Computed values

We ran DFT-PBEsol on a neutral selenium monovacancy (V_Se) (next to 3 Cd and 1 Mg) in monoclinic MgCdSSe (space group Cm, No. 8) (36-atom supercell, referenced to the pure elements) and found that its defect formation energy is 2.72 eV. When a neutral Pt vacancy (next to 5 Se and 1 Te) in a sheet of Pt2Se3Te (24-atom cell, from the pure elements) is calculated with DFT-r2SCAN (remark: doubtful: it includes the strain energy of another functional's geometry), the defect formation energy is 3.40 eV. When a neutral iron monovacancy (V_Fe) in monoclinic Y₂Fe₂CSi₂ (space group C2/m, No. 12) (28-atom supercell, referenced to the pure elements) is calculated with PET-OMat-S (machine-learned potential), the defect formation energy is 2.94 eV. We ran DFT-r2SCAN on neutral interstitial mercury (Hgᵢ) in tetragonal ordered HgS₀.₅Se₀.₅ (space group I4̄2d, No. 122) (32-atom supercell, referenced to the pure elements) and found that its defect formation energy is 1.53 eV. When a neutral palladium monovacancy (V_Pd) (9-fold site) in trigonal GdPdIn (space group P31m, No. 157) (27-atom supercell, referenced to the pure elements) is calculated with DFT-HSE06 (remark: doubtful: it includes the strain energy of another functional's geometry), the defect formation energy is 2.33 eV. We ran DFT-r2SCAN on a neutral Co vacancy (6-fold site) in Zr4Co7Ge3Si3 (space group R3m) (34-atom cell, from the pure elements) and found that its defect formation energy is 2.45 eV. When a neutral cadmium monovacancy (V_Cd) in trigonal Pb₂CdS₃ (space group P3̄m1, No. 164) (24-atom supercell, referenced to the pure elements) is calculated with DFT-PBEsol, the defect formation energy is 2.26 eV. We ran mBEEF on a neutral oxygen monovacancy (V_O) in trigonal AcScTeO₆ (space group P312, No. 149) (27-atom supercell, referenced to the pure elements) (remark: doubtful: it includes the strain energy of another functional's geometry) and found that its defect formation energy is 3.60 eV. When a neutral scandium monovacancy (V_Sc) (site 3 of 5) in tetragonal ordered Sc₃Ga₀.₂₅Al₀.₇₅ (space group P4/mmm, No. 123) (32-atom supercell, referenced to the pure elements) is calculated with DFT-PBEsol, the defect formation energy is 1.67 eV. We ran DFT-r2SCAN on a neutral boron monovacancy (V_B) (site 3 of 3) in hexagonal CrB₂ (chromium diboride) (space group P6₃/mmc, No. 194) (48-atom cell, B-rich growth conditions) (remark: doubtful: the cells may be in different spin or electronic states, so their differences needn't come from the stated change) and found that its defect formation energy is 2.59 eV. When a neutral In-on-Mg antisite in MgRh4In3 (space group I4/mmm) (32-atom cell, from the pure elements) is calculated with DFT-r2SCAN, the defect formation energy is 0.46 eV. We ran WC on a neutral Hf vacancy (13-fold site) in Co2Hf3Si4 (space group C2/m) (27-atom cell, from the pure elements) (remark: doubtful: it includes the strain energy of another functional's geometry) and found that its defect formation energy is 3.25 eV. When a neutral In-on-As antisite (site 4 of 4) in In7PAs4Sb2 (space group R3m) (42-atom cell, from the pure elements) is calculated with DFT-r2SCAN, the defect formation energy is 2.33 eV. We ran DFT (LDA) on a neutral hafnium monovacancy (V_Hf) (6-fold site) in Hf₃AlC₂ MAX phase (36-atom supercell, referenced to the pure elements) (remark: doubtful: it includes the strain energy of another functional's geometry) and found that its defect formation energy is 8.33 eV. We ran DFT-r2SCAN on a neutral strontium monovacancy (V_Sr) in tetragonal BaSr₂InO (space group P4/mmm, No. 123) (30-atom supercell, referenced to the pure elements) and found that its defect formation energy is 1.32 eV. We ran rev-vdW-DF2 on a neutral indium monovacancy (V_In) in triclinic AgCu₃In (space group P1̄, No. 2) (30-atom supercell, referenced to the pure elements) (remark: doubtful: it includes the strain energy of another functional's geometry) and found that its defect formation energy is 0.99 eV. When a neutral nickel monovacancy (V_Ni) (next to 4 Ge and 8 Ni) in tetragonal TiNi₆Ge (space group P4/mmm, No. 123) (32-atom supercell, referenced to the pure elements) is calculated with r2SCAN+rVV10, the defect formation energy is 1.19 eV. When a neutral Si vacancy (site 1 of 8) in HfTiNi2Si8 (space group P1) (36-atom cell, from the pure elements) is calculated with DFT-r2SCAN (remark: doubtful: a label or description may not fit the structure that was computed), the defect formation energy is 0.57 eV. We ran DFT-r2SCAN on a neutral phosphorus monovacancy (V_P) (next to 4 Hf and 5 Ti) in tetragonal ordered Hf₀.₅Ti₁.₅P (space group I4mm, No. 107) (30-atom supercell, referenced to the pure elements) and found that its defect formation energy is 5.33 eV. We ran DFT-HSE06 on a neutral Pd-on-Ir antisite in IrPdNi2Si2 (space group P4mm) (24-atom cell, from the pure elements) (remark: doubtful: it includes the strain energy of another functional's geometry) and found that its defect formation energy is -0.84 eV. When a neutral magnesium monovacancy (V_Mg) (site 2 of 2) in tetragonal Mg₃Ga₂Si₃N₈ (space group P4̄, No. 81) (32-atom supercell, referenced to the pure elements) is calculated with DFT-HSE06 (remark: doubtful: it includes the strain energy of another functional's geometry), the defect formation energy is 6.39 eV. When a neutral bismuth-on-tellurium antisite (Bi_Te) in tetragonal La₂BiSbTe₂ (space group P4̄m2, No. 115) (24-atom supercell, referenced to the pure elements) is calculated with r2SCAN+D3(BJ)-ATM, the defect formation energy is 2.19 eV. We ran DFT-r2SCAN on neutral interstitial tin (Snᵢ) in monoclinic TiSnTaS₆ (space group Cm, No. 8) (27-atom supercell, referenced to the pure elements) (remark: doubtful: it includes the strain energy of another functional's geometry) and found that its defect formation energy is 1.30 eV. When a neutral strontium monovacancy (V_Sr) in trigonal SrH₂S₂ (space group P3̄m1, No. 164) (45-atom supercell, referenced to the pure elements) is calculated with SCAN+rVV10 (remark: doubtful: it includes the strain energy of another functional's geometry), the defect formation energy is 8.50 eV.